First-principles data

compound & symmetry & functional & remark & result \\
\hline
Na3AlAs2 & Ibam & HSE06 with spin–orbit coupling & - & 900 K intrinsic carrier concentration 2.8e+15 per cm³ \\
C14 HfAl2 & - & HSE06 with spin–orbit coupling & - & 300 K intrinsic carrier concentration 4.2e+20 per cm³; 600 K intrinsic carrier concentration 5.7e+20 per cm³; 900 K intrinsic carrier concentration 7.6e+20 per cm³ \\
Au4SnP10 & R3m & HSE06 with spin–orbit coupling & - & 300 K intrinsic carrier concentration 3.2e+19 per cm³; 600 K intrinsic carrier concentration 3.8e+19 per cm³; 900 K intrinsic carrier concentration 4.8e+19 per cm³ \\
BaIr4S8 & C2/m, #12 & HSE06 with spin–orbit coupling & - & 900 K intrinsic carrier concentration 2.6e+16 per cm³ \\
IrN2 & P2_1/c, #14 & r2SCAN with spin–orbit coupling & The undoped crystal's own electrons and holes change the coefficient by 10 μV/K or more up to 10¹⁹ per cm³ at 600 K and up to 10²⁰ at 900 K, and the second set's often at heavier doping and lower temperature too. Those values hang on the gap, and on giving electrons and holes the same relaxation time. r2SCAN usually makes a gap too narrow. HSE06 gives these bands a gap of 1.10 eV & 300 K intrinsic carrier concentration 8e+15 per cm³; 600 K intrinsic carrier concentration 2.5e+18 per cm³; 900 K intrinsic carrier concentration 2.5e+19 per cm³ \\
orthorhombic Sr2Ge & - & HSE06 with spin–orbit coupling & - & 600 K intrinsic carrier concentration 1.7e+16 per cm³; 900 K intrinsic carrier concentration 5.8e+17 per cm³ \\
Sr3Ga2P4 & C2/c, #15 & r2SCAN with spin–orbit coupling & - & 900 K intrinsic carrier concentration 1.6e+16 per cm³ \\
perovskite SrTaO2N & I4/mcm & HSE06 with spin–orbit coupling & - & 900 K intrinsic carrier concentration 6.2e+14 per cm³ \\